HSE06-D3(BJ)//r²SCAN+rVV10 run on clean Si(001)-2×1, with one Ge atom in the nearest like top site that isn't bonded to the site, reaction SiH4(g) → SiH3* + H* (dissociative adsorption) at the two atoms of one dimer (bare Si and bare Si), 2.36 nm² cell (remark: not checked against measurements) finished: ΔE_ads before reaction (negative if bound) = -0.55 eV, reaction energy ΔE, separated reactants → product = -2.30 eV
HSE06-D3(BJ)//r²SCAN+rVV10 run on amorphous InGaZnO4 with a surface OH concentration of 6.9 × 10¹⁴ cm⁻², etch step HF(g) → F (on 1 Ga) + H (on 1 O) (HF splitting its H-F bond, starting over Ga and O), 1.16 nm² cell (remark: not checked against measurements; one patch of a glass that a learned potential made; the surface is metastable, as it has a lower form) finished: adsorption energy of the reactant in the initial state, negative when bound = -0.78 eV, ΔE_rxn (separated reactants → product) = -0.78 eV
HSE06-D3(BJ)//r²SCAN+rVV10 with a ωB97M-V cluster correction run on Si(100)-(2×1), with one F on each dimer atom, etch step (*O)2(*SiF)SiF + HF(g) → (*O)2SiF2 + *SiHF (HF breaking the Si-Si dimer bond; O inserted in two of its back bonds), 1.18 nm² cell (remark: not checked against measurements) finished: energy of adsorption before reaction (negative = favourable) = -0.26 eV, ΔE (separated reactants → product) = -2.06 eV
HSE06-D3(BJ)//r²SCAN+rVV10 run on clean Ge(001)-2×1, reaction BH3(g) → BH2* + H* (dissociative adsorption; BH2 goes to the Sn atom and H to the Ge atom) at the two atoms of one dimer (bare Ge and bare Sn), 2.56 nm² cell (remark: not checked against measurements; the adsorbed state is at another site) finished: ΔE_ads before reaction (negative if bound) = -1.45 eV
ωB97M-V//r²SCAN+rVV10 run on α-cristobalite SiO2(101) with 4.9 single silanols per nm², etch step (*O)2(*S)SiF + HCl(g) → (*O)(*S)SiClF + *OH (HCl breaking the Si-O back bond; S in place of one of the site's O neighbours), 1.63 nm² cell (remark: not checked against measurements) finished: adsorption energy of the reactant in the initial state, negative when bound = -0.27 eV, ΔE_rxn (separated reactants → product) = 0.79 eV, ΔE_rxn (separated reactants → product, most favourable site found) = 0.24 eV
RPBE//r²SCAN+rVV10 run on β-Si3N4(0001) substrate with reactive-site densities of 6.0 NH2/nm² and 6.0 NH/nm², reaction N-H* + Ru(EtCp)2 → N-Ru(EtCp)* + EtCpH (first ligand exchange), 1.50 nm² cell (remark: not checked against measurements) finished: ΔE_ads before reaction (negative if bound) = 0.30 eV, energy of reaction between isolated reactants and isolated products = 2.15 eV, energy of the separated products relative to the separated reactants, at the best site found = 2.22 eV, reaction energy from separated reactants to adsorbed products, before desorption = 3.40 eV, E_des (product) = -1.26 eV
HSE06-D3(BJ)//r²SCAN+rVV10 run on H/Ge(111), reaction Si2H6(g) + H* → SiH3* + SiH4(g) (exchange with a surface group; the molecule's Si atom gives one of its own H atoms to the leaving group, and takes the surface's) at a surface Ge atom, 1.25 nm² cell (remark: not checked against measurements) finished: ΔE_ads before reaction (negative if bound) = -0.34 eV, energy of reaction between isolated reactants and isolated products = -0.52 eV, reaction energy from separated reactants to adsorbed products, before desorption = -0.76 eV, E_des (product) = 0.24 eV
r²SCAN+rVV10 run on hydroxylated anatase TiO2 (001) surface, 4.7 terminal OH nm⁻², etch step HF(g) → F (on 1 Ti) + H (on 1 O) (HF splitting its H-F bond, starting over Ti and O), 1.28 nm² cell (remark: not checked against measurements) finished: adsorption energy of the reactant in the initial state, negative when bound = -0.37 eV, ΔE_rxn (separated reactants → product) = -0.61 eV
r²SCAN+rVV10 run on hydroxylated HfO2 (monoclinic) (-111), 2.3 terminal + 2.3 bridging OH/nm^2, reaction O-H* + Ta(NMe2)5 → O-Ta(NMe2)4* + HNMe2 (first ligand exchange), 1.31 nm² cell (remark: not checked against measurements) finished: ΔE_ads before reaction (negative if bound) = -1.55 eV, energy of reaction between isolated reactants and isolated products = -1.14 eV, energy of the separated products relative to the separated reactants, at the best site found = -2.36 eV, reaction energy from separated reactants to adsorbed products, before desorption = -2.02 eV, E_des (product) = 0.88 eV
r²SCAN+rVV10 run on In0.25Ga0.75N (0001) face covered with adsorbed hydrogen, reaction Mg(C5H5)2(g) + H* → MgC5H5* + C5H6(g) (exchange with a surface group; the molecule's C atom bonds to the surface group's H atom, and the rest of the molecule stays on the surface) at a surface Ga atom, H on three top atoms in four, 1.11 nm² cell (remark: not checked against measurements; one random arrangement of the alloy) finished: ΔE_ads before reaction (negative if bound) = -1.02 eV, energy of reaction between isolated reactants and isolated products = 0.67 eV, reaction energy from separated reactants to adsorbed products, before desorption = -0.19 eV, E_des (product) = 0.86 eV
ωB97M-V//r²SCAN+rVV10 with a CCSD(T) cluster correction run on H-saturated 4H-SiC(0001), reaction SiH2Cl2(g) + H* → SiH2Cl* + HCl(g) (exchange with a surface group; the two bonds swap partners) at a surface Si atom, 0.98 nm² cell (remark: not checked against measurements) finished: ΔE_ads before reaction (negative if bound) = -0.25 eV, energy of reaction between isolated reactants and isolated products = 1.03 eV, reaction energy from separated reactants to adsorbed products, before desorption = 0.83 eV, E_des (product) = 0.21 eV
RPBE//r²SCAN+rVV10 run on clean m-ZrO2(-111), etch step CCl4(g) → CCl3 (near the surface, with no covalent bond to it) + Cl (on 1 Zr), where the CCl3 is held as a cation (CCl4 breaking its C-Cl bond), 1.33 nm² cell (remark: not checked against measurements) finished: adsorption energy of the reactant in the initial state, negative when bound = 0.35 eV, ΔE_rxn (separated reactants → product) = 1.46 eV
HSE06-D3(BJ)//r²SCAN+rVV10 run on clean (10-10) face of GaN, reaction In(CH3)3(g) → In(CH3)2* + CH3* (dissociative adsorption; In(CH3)2 goes to the N atom and CH3 to the Ga atom) at two bonded surface atoms (bare Ga and bare N), 1.32 nm² cell (remark: not checked against measurements) finished: ΔE_ads before reaction (negative if bound) = -1.93 eV, reaction energy ΔE, separated reactants → product = -2.79 eV
ωB97M-V//r²SCAN+rVV10 run on LaF3 (0001), ligand transfer F* + TiCl4 → Cl* + TiFCl3, which hands Cl to a top La atom (originally bonded to 9 F), 1.33 nm² cell (remark: not checked against measurements) finished: adsorption energy of the reactant in the initial state, negative when bound = -1.33 eV
RPBE//r²SCAN+rVV10 run on clean Si0.75Ge0.25(001)-2×1, strained to the lattice of Si (−1.0%), reaction BH3(g) → BH2* + H* (dissociative adsorption; BH2 goes to the Ge atom and H to the Si atom) at the two atoms of one dimer (bare Si and bare Ge), 2.36 nm² cell (remark: not checked against measurements; one random arrangement of the alloy) finished: ΔE_ads before reaction (negative if bound) = -1.26 eV
RPBE//r²SCAN+rVV10 run on amorphous Si2N2O with 1.7 NH2, 3.4 OH and 3.4 NH per nm², etch step (*NH)2(*O)Si(OH) + HF(g) → (*NH)2(*O)SiF + H2O(g) (HF replacing OH), at the Si that starts bonded to O at 1.62, O at 1.66, N at 1.70 and N at 1.73 Å, whose 1.62 Å bond breaks, 1.18 nm² cell (remark: not checked against measurements; one patch of a glass that a learned potential made; one site of one small amorphous model; the surface is metastable, as it has a lower form) finished: energy of adsorption before reaction (negative = favourable) = -0.27 eV
HSE06-D3(BJ)//r²SCAN+rVV10 run on fluorinated beta-Ga2O3(010), 11.6 F/nm², ligand transfer F* + AlCl(CH3)2 → Cl* + AlF(CH3)2, which hands Cl to a top Ga atom (originally bonded to 3 F and 2 O; already with 1 Cl in place of as many F), 1.37 nm² cell (remark: not checked against measurements; the surface is metastable, as it has a lower form) finished: adsorption energy of the reactant in the initial state, negative when bound = -2.04 eV